Relaxed structures from a DFT study of atomic H adsorbed on Si-terminated tetragonal WSi2(112) precovered with 9.6 Si per nm²

They can include metastable forms and reference structures, such as a clean host or a free molecule. Learned potentials proposed many of the starting structures, and made any amorphous part.

A slab (HSi72W24), relaxed in rev-vdW-DF2 with the first 48 atoms held:
97
Lattice="12.8777 0 0 -3.2607 9.6582 0 0 0 25" pbc="T T F"
Si 3.079 3.092 6
Si 9.518 3.092 6
Si -0.154 6.311 6
Si 6.285 6.311 6
Si 3.051 9.531 6
Si 9.49 9.531 6
Si 5.51 2.3 6.67
Si 11.949 2.3 6.67
Si 2.276 5.519 6.67
Si 8.715 5.519 6.67
Si -0.957 8.739 6.67
Si 5.482 8.739 6.67
W 1.479 1.485 7.322
W 7.918 1.485 7.322
W 4.685 4.705 7.322
W 11.124 4.705 7.322
W 1.451 7.924 7.322
W 7.89 7.924 7.322
Si 3.887 0.671 7.973
Si 10.326 0.671 7.973
Si 0.654 3.89 7.973
Si 7.093 3.89 7.973
Si 3.86 7.109 7.973
Si 10.299 7.109 7.973
Si 3.085 3.098 8.643
Si 9.524 3.098 8.643
Si -0.148 6.317 8.643
Si 6.29 6.317 8.643
Si 3.057 9.537 8.643
Si 9.496 9.537 8.643
W 5.493 2.283 9.294
W 11.932 2.283 9.294
W 2.26 5.503 9.294
W 8.699 5.503 9.294
W -0.973 8.722 9.294
W 5.465 8.722 9.294
Si 1.462 1.468 9.946
Si 7.901 1.468 9.946
Si 4.668 4.688 9.946
Si 11.107 4.688 9.946
Si 1.435 7.907 9.946
Si 7.874 7.907 9.946
Si 3.893 0.676 10.616
Si 10.332 0.676 10.616
Si 0.66 3.896 10.616
Si 7.099 3.896 10.616
Si 3.866 7.115 10.616
Si 10.304 7.115 10.616
W 3.094 3.094 11.329
W 9.507 3.083 11.321
W -0.164 6.311 11.3
W 6.285 6.31 11.298
W 3.053 9.534 11.299
W 9.483 9.536 11.296
Si 5.479 2.307 11.914
Si 11.949 2.269 11.935
Si 2.268 5.501 11.9
Si 8.692 5.519 11.904
Si -0.985 8.733 11.902
Si 5.481 8.72 11.922
Si 1.462 1.473 12.639
Si 7.898 1.472 12.624
Si 1.432 7.91 12.645
Si 4.659 4.716 12.653
Si 11.101 4.689 12.679
Si 7.893 7.92 12.653
W 3.908 0.661 13.209
W 0.696 3.913 13.178
W 3.85 7.134 13.211
W 10.327 7.111 13.222
W 10.325 0.687 13.294
W 7.092 3.942 13.265
Si 9.358 3.031 13.925
Si -0.189 6.254 13.893
Si 6.292 6.351 13.884
Si 2.974 9.475 13.907
Si 9.532 9.48 13.889
Si 2.975 3.045 13.953
Si 5.689 2.164 14.454
Si 11.607 2.833 14.509
Si 2.123 5.816 14.541
Si -0.698 8.569 14.541
Si 5.278 8.972 14.496
Si 8.852 5.476 14.591
Si 3.299 1.201 15.655
Si 0.733 3.093 15.67
Si 6.279 4.635 15.711
Si 9.785 7.571 15.732
Si 7.901 9.637 15.737
Si 4.689 6.852 15.764
Si 0.558 0.745 16.08
Si 4.119 3.468 16.08
Si 7.136 7.399 16.107
Si 2.195 4.75 16.661
Si -1.031 8.953 16.909
Si 8.341 5.55 16.961
H 1.95 5.355 18.009

A slab (HSi72W24), relaxed in rev-vdW-DF2 with the first 48 atoms held:
97
Lattice="12.8777 0 0 -3.2607 9.6582 0 0 0 25" pbc="T T F"
Si 3.079 3.092 6
Si 9.518 3.092 6
Si -0.154 6.311 6
Si 6.285 6.311 6
Si 3.051 9.531 6
Si 9.49 9.531 6
Si 5.51 2.3 6.67
Si 11.949 2.3 6.67
Si 2.276 5.519 6.67
Si 8.715 5.519 6.67
Si -0.957 8.739 6.67
Si 5.482 8.739 6.67
W 1.479 1.485 7.322
W 7.918 1.485 7.322
W 4.685 4.705 7.322
W 11.124 4.705 7.322
W 1.451 7.924 7.322
W 7.89 7.924 7.322
Si 3.887 0.671 7.973
Si 10.326 0.671 7.973
Si 0.654 3.89 7.973
Si 7.093 3.89 7.973
Si 3.86 7.109 7.973
Si 10.299 7.109 7.973
Si 3.085 3.098 8.643
Si 9.524 3.098 8.643
Si -0.148 6.317 8.643
Si 6.29 6.317 8.643
Si 3.057 9.537 8.643
Si 9.496 9.537 8.643
W 5.493 2.283 9.294
W 11.932 2.283 9.294
W 2.26 5.503 9.294
W 8.699 5.503 9.294
W -0.973 8.722 9.294
W 5.465 8.722 9.294
Si 1.462 1.468 9.946
Si 7.901 1.468 9.946
Si 4.668 4.688 9.946
Si 11.107 4.688 9.946
Si 1.435 7.907 9.946
Si 7.874 7.907 9.946
Si 3.893 0.676 10.616
Si 10.332 0.676 10.616
Si 0.66 3.896 10.616
Si 7.099 3.896 10.616
Si 3.866 7.115 10.616
Si 10.304 7.115 10.616
W 3.088 3.097 11.302
W 9.514 3.089 11.321
W -0.163 6.314 11.298
W 6.282 6.297 11.265
W 3.068 9.527 11.292
W 9.478 9.528 11.307
Si 2.281 5.505 11.901
Si 8.687 5.511 11.901
Si -0.973 8.735 11.914
Si 5.472 8.731 11.894
Si 5.494 2.29 11.956
Si 11.956 2.279 11.954
Si 4.664 4.676 12.643
Si 7.926 1.448 12.655
Si 1.492 1.489 12.652
Si 11.107 4.692 12.685
Si 1.433 7.911 12.68
Si 7.851 7.897 12.667
W 3.908 0.663 13.169
W 0.694 3.942 13.184
W 3.883 7.136 13.215
W 10.349 0.701 13.278
W 7.094 3.908 13.253
W 10.294 7.127 13.252
Si 6.252 6.266 13.839
Si 9.389 3.026 13.932
Si 2.972 3.062 13.933
Si -0.196 6.3 13.889
Si 3.014 9.403 13.902
Si 9.537 9.523 13.858
Si 11.653 2.809 14.547
Si 8.884 5.471 14.525
Si 2.145 5.713 14.534
Si 5.82 8.527 14.517
Si 5.882 1.952 14.554
Si -0.666 8.633 14.579
Si 6.1 4.602 15.644
Si 11.256 0.136 15.744
Si 3.757 1.363 15.688
Si 4.307 6.437 15.675
Si 9.757 7.728 15.738
Si 0.64 3.379 15.826
Si 0.647 0.958 15.956
Si 3.886 3.757 16.119
Si 7.858 5.915 16.663
Si 6.72 8.019 16.733
Si 2.32 5.368 16.923
Si -0.936 9.224 16.899
H 8.493 5.429 17.931

A slab (HSi72W24), relaxed in rev-vdW-DF2 with the first 48 atoms held:
97
Lattice="12.8777 0 0 -3.2607 9.6582 0 0 0 25" pbc="T T F"
Si 3.079 3.092 6
Si 9.518 3.092 6
Si -0.154 6.311 6
Si 6.285 6.311 6
Si 3.051 9.531 6
Si 9.49 9.531 6
Si 5.51 2.3 6.67
Si 11.949 2.3 6.67
Si 2.276 5.519 6.67
Si 8.715 5.519 6.67
Si -0.957 8.739 6.67
Si 5.482 8.739 6.67
W 1.479 1.485 7.322
W 7.918 1.485 7.322
W 4.685 4.705 7.322
W 11.124 4.705 7.322
W 1.451 7.924 7.322
W 7.89 7.924 7.322
Si 3.887 0.671 7.973
Si 10.326 0.671 7.973
Si 0.654 3.89 7.973
Si 7.093 3.89 7.973
Si 3.86 7.109 7.973
Si 10.299 7.109 7.973
Si 3.085 3.098 8.643
Si 9.524 3.098 8.643
Si -0.148 6.317 8.643
Si 6.29 6.317 8.643
Si 3.057 9.537 8.643
Si 9.496 9.537 8.643
W 5.493 2.283 9.294
W 11.932 2.283 9.294
W 2.26 5.503 9.294
W 8.699 5.503 9.294
W -0.973 8.722 9.294
W 5.465 8.722 9.294
Si 1.462 1.468 9.946
Si 7.901 1.468 9.946
Si 4.668 4.688 9.946
Si 11.107 4.688 9.946
Si 1.435 7.907 9.946
Si 7.874 7.907 9.946
Si 3.893 0.676 10.616
Si 10.332 0.676 10.616
Si 0.66 3.896 10.616
Si 7.099 3.896 10.616
Si 3.866 7.115 10.616
Si 10.304 7.115 10.616
W 3.094 3.091 11.306
W 9.504 3.084 11.316
W -0.159 6.313 11.291
W 6.285 6.313 11.328
W 3.051 9.533 11.292
W 9.479 9.537 11.29
Si 5.483 2.313 11.921
Si 11.942 2.274 11.934
Si 2.269 5.502 11.912
Si 8.698 5.512 11.907
Si -0.981 8.739 11.902
Si 5.479 8.715 11.943
Si 1.47 1.48 12.622
Si 7.901 1.47 12.619
Si 1.432 7.887 12.641
Si 4.666 4.704 12.656
Si 11.092 4.704 12.697
Si 7.877 7.897 12.682
W 3.922 0.681 13.208
W 0.688 3.92 13.172
W 3.862 7.108 13.225
W 10.34 7.124 13.197
W 10.319 0.698 13.291
W 7.097 3.941 13.267
Si 2.958 3.054 13.886
Si 9.371 3.061 13.918
Si -0.169 6.261 13.89
Si 2.969 9.37 13.874
Si 9.528 9.493 13.858
Si 6.309 6.266 13.974
Si 5.84 1.948 14.433
Si 11.618 2.823 14.495
Si -0.643 8.547 14.528
Si 5.308 9.006 14.529
Si 2.229 5.637 14.614
Si 8.79 5.586 14.6
Si 3.325 1.215 15.651
Si 0.711 3.22 15.707
Si 5.989 3.884 15.688
Si 9.916 7.696 15.681
Si 7.908 9.583 15.706
Si 4.788 7.029 15.832
Si 0.532 0.819 16.004
Si 3.678 3.642 16.112
Si 7.2 7.317 16.149
H 6.842 3.677 16.912
Si 1.929 5.005 16.945
Si -1.063 9.011 16.895
Si 8.908 5.91 16.978
